First-principles data

| Crystal | Symmetry | Case | Functional | Remark | Result | observed |
|---|---|---|---|---|---|---|
| c-boron nitride | - | point defect Pᵢ, charge +3, no free-carrier scattering, 1e20 defects/cm³ | HSE06 (partly with r2SCAN force constants) + T-matrix and Boltzmann transport | the same calculation in r2SCAN missed its lab check on dopants that give free carriers; the defect's scattering is probably a little low; from a small supercell, whose images affect the defect strongly | lattice thermal conductivity at 300 K (free paths limited by boundaries to 20 nm) 48.6 W/(m K); lattice thermal conductivity at 300 K (free paths limited by boundaries to 100 nm) 101 W/(m K); lattice thermal conductivity at 300 K (free paths limited by boundaries to 1000 nm) 175 W/(m K) | - |
| gaseous TiS⁻ | - | doublet, anion of: titanium monosulfide | B2GP-PLYP-D3(BJ)//ωB97X-D3(BJ) | - | electronic energy of the quartet relative to the doublet 0.43 eV | - |
| CH3C(CH2)N adsorbed on Si-terminated CoSi2(111) | - | - | r2SCAN+rVV10//rev-vdW-DF2 | the same calculation in rev-vdW-DF2 missed its lab check | formation energy (against CH4(g), NH3(g) and H2(g)) 2.35 eV | - |
| decomposition of surface-bound H₂ to 2 surface-bound hydrogen atoms on Mo(110) already carrying 8.9 Cl per nm² | - | 1.12 nm² cell | RPBE//rev-vdW-DF2 | - | activation barrier from the adsorbed reactant 0.83 eV; energy of the transition state relative to the gas-phase reactant 0.88 eV | - |
| diamond cubic Si | Fd-3m | Au on Si's site | G0W0 from r2SCAN + r2SCAN relaxation energies | spin-orbit coupling matters here, and is left out; less sure for a partly filled d or f shell; not converged with the cell's size; not checked against measurements | transition level above valence band (+1/0) 0.38 eV; transition level above valence band (0/-1) 0.86 eV | Si (Fd-3m): defect level above the valence band = 0.35 eV (for Au, deep donor), defect level above the valence band = 0.57 eV (for Au, acceptor level) |
| gas-phase reaction CrO2(OH)2 → CrO2(OH) + OH | - | - | a collision-limit estimate on CCSD(T)//PBE0-D3(BJ) | not checked against measurements; a large T1 diagnostic | log10 of an upper bound on the high-pressure rate constant in s⁻¹ (200 °C) -18.5; log10 of an upper bound on the high-pressure rate constant in s⁻¹ (300 °C) -12.0; log10 of an upper bound on the high-pressure rate constant in s⁻¹ (400 °C) -7.5 | - |
| pristine Co(0001) | - | band of the C-C stretch of CH3 bonded to C (mixed with the rock of CH3 bonded to C; skeletal bend at S bonded to C and three Co; one mode per cell) at the reacting site after the step EtSH → SEt* + H* (EtSH dissociates at a bond to H), 0.8 nm² cell | PBEsol | the product may have lower forms | mean length of the stretching bonds 1.510 Å | - |
| wurtzite-type Al₀.₇₅Sc₀.₂₅N with lanthanum substituted on 16.7% of the cation sites | - | (0001) film at -1% biaxial strain, one quasi-random Al28Sc12La8N48 cell, uniform polarization reversal through the layered hexagonal structure | PBEsol | the same calculation in r2SCAN+rVV10 missed its lab check; real films switch at far lower fields | intrinsic coercive field from the path's steepest slope (forward) 26.7 MV/cm; intrinsic coercive field from the path's steepest slope (backward) 28.1 MV/cm | - |
| gaseous IrClBr3⁻ | - | triplet, anion of: tribromochloroiridium | ωB97X-D3(BJ) | - | Ir-Cl distance 2.277 Å; Ir-Br distance (center to ligand) 2.402 Å; smallest Br-Ir-Br angle 90 degrees; largest Br-Ir-Br angle 178 degrees; smallest Br-Ir-Cl angle 90 degrees; largest Br-Ir-Cl angle 179 degrees | - |
| Re (single atom) / free-standing 1L h-BN with tetravacancy (1 B + 3 adjacent atoms missing) | - | - | r2SCAN+rVV10 | this method missed its lab check | energy relative to bulk Re (at its deepest site) 4.16 eV; energy relative to an adatom on the pristine sheet (at its deepest site) -3.58 eV | - |
| gas-phase dissociation RuCp(SiH3)(CO) → RuCp(CO) + SiH3 | - | - | r2SCAN-D4//ωB97X-D3(BJ) | not checked against measurements | bond dissociation energy at 0 K 3.39 eV | - |
| Al₃Sc(111) slab with one Cu atom substituted at the Al site 4.9 Å below its Al/Sc-terminated surface | - | - | r2SCAN+rVV10 on rescaled rev-vdW-DF2 geometries | the same calculation in rev-vdW-DF2 missed its lab check on pure metals | substitution energy (Cu taken from solid Cu, Al returned to solid Al) 0.38 eV | - |
| (011) Rh₂Si surface | Pnma | outer planes as cut: Si2/Si2/Rh2/Rh2 at depths of 0.0/1.0/1.1/2.1 Å, axes: 5.5 × 3.9 × 7.4 Å | r2SCAN+rVV10//rev-vdW-DF2 | not checked against measurements | work function 4.88 eV | - |
| alpha-quartz silicon(IV) oxide | P3₂21 | point defect Be_Si, charge -1, spin 1/2, about C1 symmetry, nucleus: Si with 4 O at 1.61 to 1.63 Å, 3.51 Å from the atom with the most spin | r2SCAN on HSE06 geometries | the isotropic part lacks core polarization | isotropic ²⁹Si hyperfine coupling a 17.0 MHz; axial ²⁹Si hyperfine coupling b (A∥ = a + 2b) -1.61 MHz | - |
| hydrogenated amorphous silicon carbonitride (SiCN:H) with 21% H (modelled as Si46N32C26H28) | - | reaction Si-C + H2O → Si-OH + H-C of one molecule with one Si-C bond, at one 1.9 Å bond picked as typical, with the attacked Si bonded to 2 N and 2 C, and the leaving C to 2 H and 2 Si at angles of 107°, 110° and 112° to the bond | rev-vdW-DF2 on r2SCAN+rVV10 geometries | not checked against measurements; the glass is a bond-switching model; other bonds change too; this glass's gap and easiest reactions may be those of defects | energy of the molecule beside the bond before it reacts (relative to the free gas and the empty glass) 0.90 eV | - |
| bare Ge(100), with buckled dimers (p(2×2)) | - | N atom (in N2, which has no bond to the surface; bonded to N; one of 2 alike) of reacted N2O (split into N2 (with no bond to the surface) and O (on Ge)), coverage 0.78 per nm² | r2SCAN ΔSCF on r2SCAN+rVV10 geometries | not checked against measurements; other products may be lower; less sure, as electrons probably drifted into a level that the hole pulls down; a charge-transfer final state, so the main line may lie higher | core-level N 1s binding-energy shift (relative to N bonded to N in gaseous N2O) -2.90 eV; final-state (screening) part of the N 1s shift (relative to N bonded to N in gaseous N2O) -3.48 eV | - |